crystal & symmetry & system & functional & remark & E$_f$ [eV] \\
\hline
Cs$_2$CaCd$_2$S$_4$ & C2/m & V$_{\mathrm{Cd}}^{0}$, 36-atom cell, from the pure elements & r²SCAN+rVV10 & - & 3.80 \\
Sr$_3$Zn$_2$Al$_7$ & C2/m & V$_{\mathrm{Al}}^{0}$ (7-fold site), 36-atom cell, from the pure elements & optB88-vdW & doubtful: it includes the strain energy of another functional's geometry & 1.16 \\
Y3PtGa3 & P-1 & neutral H interstitial, 28-atom cell, from the pure elements & HSE06 & doubtful: it includes the strain energy of another functional's geometry & -0.65 \\
PdCd & P4/mmm & neutral Cd-on-Pd antisite, 32-atom cell, Pd-rich & r²SCAN & - & 2.11 \\
CoPtNi$_6$ & P4/mmm & V$_{\mathrm{Pt}}^{0}$, 32-atom cell, from the pure elements & r²SCAN & doubtful: it includes the strain energy of another functional's geometry & 1.77 \\
Mg$_3$Cd$_3$S$_2$Se$_4$ & Cm & V$_{\mathrm{Mg}}^{0}$ (site 2 of 3), 36-atom cell, from the pure elements & r²SCAN+rVV10 & - & 5.84 \\
CuSiF6 & P-1 & neutral F interstitial, 32-atom cell, from the pure elements & HSE06 & doubtful: it includes the strain energy of another functional's geometry & 2.63 \\
WPd$_2$Ag & P4/mmm & V$_{\mathrm{Ag}}^{0}$, 32-atom cell, from the pure elements & LDA & doubtful: it includes the strain energy of another functional's geometry & 1.69 \\
Mg$_4$Zn$_3$ & R$\bar{3}$ & V$_{\mathrm{Mg}}^{0}$ (next to 2 Mg and 6 Zn), 28-atom cell, Zn-rich & r²SCAN & - & 0.13 \\
MgZnSSe & P6$_3$mc & V$_{\mathrm{S}}^{0}$, 32-atom cell, from the pure elements & PET-OMat-S (machine-learned potential) & - & 3.84 \\
Pd$_3$CuO$_6$ & Cmmm & Cu$_{\mathrm{Pd}}^{0}$ (4-fold site), 30-atom cell, from the pure elements & BEEF-vdW & doubtful: it includes the strain energy of another functional's geometry & -0.31 \\
TaNi4Cu & F-43m & neutral C interstitial, 24-atom cell, from the pure elements & PET-MAD-S 1.6 (machine-learned potential) & doubtful & 2.15 \\
GaAlBN$_3$ & Cmc2$_1$ & Al$_{\mathrm{B}}^{0}$, 24-atom cell, from the pure elements & PBEsol & - & -0.71 \\
Rb4SSe & P4/mmm & neutral S-on-Se antisite, 48-atom cell, from the pure elements & r²SCAN & - & 0.10 \\
Sc$_3$In$_5$ & Cmmm & V$_{\mathrm{In}}^{0}$ (site 2 of 3), 32-atom cell, In-rich & r²SCAN & - & 1.61 \\
NaAuSe$_2$ & P2$_1$/c & O$_{\mathrm{i}}^{0}$, 32-atom cell, from the pure elements & HSE06 & doubtful: it includes the strain energy of another functional's geometry & -0.58 \\
YHfNi$_2$Al$_4$ & Amm2 & V$_{\mathrm{Y}}^{0}$, 32-atom cell, from the pure elements & PBEsol & - & 3.42 \\
RuRh$_2$Ga$_3$ & P$\bar{3}$m1 & V$_{\mathrm{Rh}}^{0}$ (site 3 of 3), 36-atom cell, from the pure elements & r²SCAN+D3(BJ) & doubtful: it includes the strain energy of another functional's geometry & 2.13 \\
InGa$_2$AsSb$_2$ & P3m1 & As$_{\mathrm{Ga}}^{0}$ (next to 4 Sb), 24-atom cell, from the pure elements & PBEsol & - & 1.40 \\
Be$_{17}$Hf$_2$ & R$\bar{3}$m & V$_{\mathrm{Hf}}^{0}$, 38-atom cell, Be-rich & PBEsol & - & 2.58 \\
ordered Sc$_{0.5}$In$_{0.5}$N & C2/c & N$_{\mathrm{i}}^{0}$, 32-atom cell, from the pure elements & SevenNet-0 (machine-learned potential) & - & 2.21 \\
Ti$_2$Pt$_2$S$_3$Se$_5$ & Pm & V$_{\mathrm{S}}^{0}$ (site 1 of 3), 24-atom cell, from the pure elements & r²SCAN+D3(BJ)-ATM+SOC & doubtful: it includes the strain energy of another functional's geometry & 3.26 \\
SrMg6In6 & C2/m & neutral Mg vacancy (site 2 of 3), 26-atom cell, from the pure elements & PET-OMat-S (machine-learned potential) & - & 0.55 \\
Hf$_2$AlN MAX phase & - & H$_{\mathrm{i}}^{0}$, 32-atom cell, from the pure elements & rev-vdW-DF2 & doubtful: it includes the strain energy of another functional's geometry & -0.01 \\